{"compound": "reaction Mo((CH3)3CN)2(N(CH3)2)2(g) + 2 NH3(g) → MoN(s) + 2 CH3C(CH2)CH3(g) + 4 HCN(g) + 8 H2(g) + 1/2 N2(g)", "method": "rev-vdW-DF2", "remark": "this method missed its lab check, putting depositions too far uphill", "electronic reaction energy ΔEr [eV]": 9.45, "ΔrG at 200 °C, pi = 1 bar for every gas [eV]": -0.14, "ΔrG at 300 °C, pi = 1 bar for every gas [eV]": -1.71, "ΔrG at 400 °C, pi = 1 bar for every gas [eV]": -3.29}
{"compound": "Rh(EtCp)(cod) adsorbed on Rh(100)", "system": "cod: 1,5-cyclooctadiene", "method": "rev-vdW-DF2", "remark": "an adsorbed state has a lower form, perhaps behind a barrier", "d_min(C–Rh), adsorbate C to surface Rh [Å]": 2.16, "longest C-C bond length in the adsorbate [Å]": 1.54, "d_max(Rh-C) within the adsorbate [Å]": 2.47}
{"compound": "AlN (space group P63mc) doped with 3.0×10²¹ cm⁻³ C (6.25% of the Al sublattice)", "system": "periodic array of neutral dopants, at the undoped r2SCAN lattice, site symmetry m, no spin-orbit coupling", "method": "r2SCAN meta-GGA", "remark": "not checked against measurements", "computed C p in-gap level position (majority spin, mean) relative to the valence band maximum [eV]": 2.88, "computed majority-spin C p gap-level bottom above the VBM [eV]": 2.73, "computed top of the spin-majority C p states within the gap relative to the valence band maximum [eV]": 2.98, "occupation of the majority-spin C-p level between the VBM and CBM [%]": 100, "percentage of the majority-spin C p in-gap level residing on the C atom [%]": 48}
{"compound": "gaseous Ga(NHMe)", "system": "name: (methylamido)gallium", "method": "G0W0@ωB97X-D3(BJ)//ωB97X-D3(BJ)", "negative of the energy of occupied level 1 relative to vacuum, counted from the highest, degenerate levels grouped [eV]": 8.7}
{"compound": "indium zinc oxide (amorphous, 2 In per 1 Zn)", "system": "In atom (with a share of the trapped electrons; neighbours O at 2.08, 2.15, 2.19 and 2.35 Å; nearest metal In at 2.93 Å; 2.26 Å from the defect) at interstitial H (charge -1; as a hydroxyl; nearest metals Zn at 2.2 Å, In at 2.3 Å, In at 2.4 Å, In at 2.6 Å and Zn at 2.7 Å)", "method": "r²SCAN ΔSCF", "remark": "not checked against measurements; a learned potential made the glass; it may ionize in a larger cell; metals trap two of the electrons, and in HSE06 such forms are almost never as stable as charge +1; includes a lasting rearrangement of the glass; without the cell's charged background, about 0.2 eV higher per unit of positive charge", "core-electron binding energy shift ΔCEBE of In 3d from the In mean in the defect-free film [eV]": -0.64}
{"compound": "transition state for conversion of Sn(CH3)I3 and HI into SnI4 and CH4 by homogeneous vapor-phase protonolysis", "system": "singlet path", "method": "ωB97X-D3(BJ)", "d(H–C) of the forming bond [Å]": 1.39, "Mayer bond order of the forming H-C bond": 0.36}
{"compound": "near-interface V_N, Si3N4 on the polar faces of GaN", "system": "2.2 Å into the amorphous Si3N4 from interface 2, the N face, (000-1), of GaN against Si3N4, at a site bonded to 3 Si", "method": "HSE06 hybrid DFT", "remark": "one site in one model; shallow levels aren't counted; a nearby site is lower; a lower state of another sort isn't counted; its rebonding leaves an atom further out short of a bond", "preferred charge state in the p-type limit (Fermi level at the GaN VBM) [e]": 3, "stable charge state for the Fermi level at the GaN conduction band minimum [e]": 1}
{"compound": "amorphous mixed oxide of indium, gallium and zinc in the atomic proportions 10:1:1", "system": "In atom (bonded to 5 O at 2.06 to 2.28 Å), defect-free, quenched sample 7", "method": "LAK on r²SCAN geometries", "remark": "such values missed their lab check, which had only other elements; a learned potential made the glass", "¹¹⁵In nuclear quadrupole coupling constant (C_Q) [MHz]": 217}
{"compound": "cubic Y2O3", "space_group": "Ia-3", "system": "Si on Y's site next to Zr on Y's site, in its lowest form at each charge", "method": "HSE06 hybrid DFT", "remark": "not checked against measurements", "algebraically smallest eigenvalue of Pij, the elastic dipole tensor, in the 0 charge state (positive if the crystal expands) [eV]": -16.4, "middle principal value of the elastic dipole tensor Pij at q = 0 (positive = expands the crystal) [eV]": -10.7, "elastic dipole tensor, max. principal value (q = 0, > 0 for expansion) [eV]": 1.9}
{"compound": "gallium zinc oxide (amorphous, 1 Ga per 1 Zn)", "system": "O atom (bonded to 2 Ga and 2 Zn; 2.77 Å from the defect) at an O vacancy with one H 4.0 Å away (charge -1; as H on metal; the missing O was bonded to 2 Ga and 2 Zn; the metals nearest to the vacant site are Ga at 1.3 Å, Zn at 1.8 Å, Zn at 2.1 Å, Zn at 3.2 Å and Zn at 3.4 Å)", "method": "HSE06 on r²SCAN geometries", "remark": "such values missed their lab check; a learned potential made the glass; metals trap two of the electrons", "¹⁷O QCC (C_Q) [MHz]": -3.25}
{"compound": "(V_O + H) near the interface of β-Ga2O3(-201) with overlying amorphous Al2O3", "system": "0.7 Å into the amorphous Al2O3 from interface 2", "method": "HSE06 hybrid DFT", "remark": "one site in one model; a lower structure may be missing; the passivant doesn't stay bonded at the defect; its depth differs with its charge; not checked against measurements", "passivation reaction energy (negative if exothermic) exchanging atoms with H2 molecules (Fermi level at mid-gap of β-Ga2O3) [eV]": -2.06}
{"compound": "cubic copper", "space_group": "Fm-3m", "system": "random substitution of copper by chlorine, 12.0 per 100 lattice sites, atoms at rest, averaged over directions", "method": "PBEsol + Kubo-Greenwood", "remark": "the lattice partly rebuilt itself on relaxing; a cell changed shape, which a film might not allow", "residual resistivity ρ0 [micro-ohm cm]": 107, "concentration-normalised residual resistivity of the defects [μΩ cm per % of sites]": 8.9}
{"compound": "alpha-quartz SiO2", "space_group": "P3221", "system": "P on Si's site next to Sn on Si's site, net spin 0 μB at charge +1 and 1 μB at charge 0", "method": "HSE06 hybrid DFT", "remark": "such energies were too low in their lab check", "vertical photoluminescence energy for electron capture at charge +1 [eV]": 1.23, "vertical defect-to-conduction-band transition energy, initial charge 0 [eV]": 5.03, "vertical emission energy for radiative capture of a hole by the defect in charge state 0 [eV]": 2.79, "vertical optical ionization energy, hole to the valence band, initial charge state +1 [eV]": 6.59}
{"compound": "one Li atom on free-standing monolayer 1H-MoS2 with one S vacancy in the top face, under 6% biaxial tensile strain", "system": "where it lands from above, in a periodic sheet of 80 atoms", "method": "r²SCAN+rVV10", "HOMO energy relative to the vacuum level on the atom's side [eV]": -5.44, "LUMO energy relative to the vacuum level on the atom's side [eV]": -4.97}
{"compound": "As2Se3 (amorphous)", "system": "reaction As-Se + H2 → As-H + H-Se of one molecule with one As-Se bond, at one 2.45 Å bond picked as typical, with the attacked As bonded to 3 Se, and the leaving Se to 2 As at an angle of 85° to the bond", "method": "PBE0-D3(BJ) on r²SCAN+rVV10 geometries", "remark": "not checked against measurements; a learned potential made the glass", "initial-state energy (molecule next to the bond) referenced to the free gas and the bare glass [eV]": 0.38}
{"compound": "SiO2 on (110)-oriented Si", "system": "O atom (bonded to 2 Si at 1.63 to 1.67 Å with an angle of 134°; 2.9 Å from the defect's centre; 0.3 Å into the amorphous SiO2 from the interface) at a Si dangling bond (backed by two O and one Si) with added OH (charge 0; 1.6 Å into the amorphous SiO2 from the interface) in a stack", "method": "r²SCAN ΔSCF on HSE06 geometries", "remark": "atoms' shifts narrowly missed their lab check; one small model of the interface", "O 1s core-level shift (CLS) referenced to the same atom in the defect-free cell [eV]": 0.20}
{"compound": "monoclinic indium gallium zinc oxide", "space_group": "P2/m", "system": "zinc–tin defect pair (ZnGa–SnIn), with its cations ordered, on the In site with 6 O neighbours at a mean 2.19 Å, net spin 1 μB at charge +1 and 0 μB at charge 0", "method": "HSE06 + one-dimensional multiphonon theory", "remark": "other routes probably dominate; such values missed their lab check badly, and real capture can be far faster", "electron capture cross section by direct multiphonon emission at 300 K for the defect in charge state +1 [cm²]": 2.5e-22, "electron capture cross section by direct multiphonon emission at 150 K for the defect in charge state +1 [cm²]": 9.2e-24, "electron capture cross section by direct multiphonon emission at 450 K for the defect in charge state +1 [cm²]": 3.1e-21, "electron capture coefficient Cn at 300 K by direct multiphonon capture, initial charge state +1 [cm³/s]": 5.8e-15, "Eσ for electron capture near 300 K, initial charge state q = +1 [eV]": 0.16}
{"compound": "amorphous HfO2 on amorphous In2O3", "system": "Hf atom (bonded to 5 O at 2.01 to 2.19 Å and 1 F at 2.11 Å; bonded to the added F; 5.7 Å into the amorphous HfO2 from the other interface) at an O vacancy with added F (charge +1; 5.5 Å into the amorphous HfO2 from the interface) in a stack", "method": "HSE06 ΔSCF", "remark": "atoms' shifts narrowly missed their lab check; one small model of the interface; the frozen core made Hf's shifts 21% too large in test molecules", "Hf 4f core-level shift (CLS) referenced to the same atom in the defect-free cell [eV]": 0.79}
{"compound": "zircon-type hafnium(IV) silicate", "system": "iron-on-hafnium substitution (FeHf), net spin 6 μB at charge 0 and 5 μB at charge -1", "method": "HISS", "remark": "the spin is unsure", "total mass-weighted distortion ΔQ (0/-1) [amu^½ Å]": 3.35, "maximum atomic displacement between charge states 0 and -1 [Å]": 0.26}
{"compound": "trigonal Ni2Al3", "space_group": "P-3m1", "system": "migration of the nitrogen interstitial, at the highest saddle for diffusion in three dimensions, N next to 2 Ni and 4 Al", "method": "r2SCAN meta-GGA", "Bader charge on N [e]": -2.15, "Bader atomic volume of nitrogen [Å³]": 12.7}
{"compound": "gas-phase reaction between ReCl5 and SiCl3 yielding ReCl4 and SiCl4 by abstraction", "method": "ωB97M-V//ωB97X-D3(BJ)", "remark": "this method missed its lab check on transition metals' reaction enthalpies; strong spin-orbit coupling is left out", "molar reaction enthalpy ΔrH at T = 298 K [kJ/mol]": -215.8, "molar Gibbs energy change on reaction at 100 °C and a pressure of 1 bar [kJ/mol]": -213.7, "molar Gibbs energy change on reaction at 200 °C and a pressure of 1 bar [kJ/mol]": -212.4, "molar Gibbs energy change on reaction at 300 °C and a pressure of 1 bar [kJ/mol]": -211.0, "molar Gibbs energy change on reaction at 400 °C and a pressure of 1 bar [kJ/mol]": -209.5}
{"compound": "SiF3-NHSi(NH2)3 + H3O⁺ (aq), TS3 of acid hydrolysis of Si-N, silicon nitride cluster model", "system": "3 further explicit waters, etchant at 1 mol/L, associative path; at this point: H transfer", "method": "B3LYP-D4/C-PCM", "Si–N distance to the leaving group [Å]": 1.814, "magnitude of the unstable-mode frequency [1/cm]": 990}
{"compound": "bare MgO(100)", "system": "reaction MgCl2* + N2H4(g) → MgCl2(N2H4)* at a top Mg atom (originally bonded to 5 O), 1.41 nm² cell", "method": "RPBE//r²SCAN+rVV10", "remark": "not checked against measurements; a state may be metastable", "reaction energy of ligand uptake [eV]": -0.42}
{"compound": "monoclinic zirconium(IV) oxide", "space_group": "P21/c", "system": "tantalum–germanium defect pair (TaZr–GeZr), charge +1, atom: Ge with 6 O at 1.86 to 2.17 Å, part of the defect", "method": "r2SCAN meta-GGA", "ground-state Bader charge of Ge [e]": 2.48}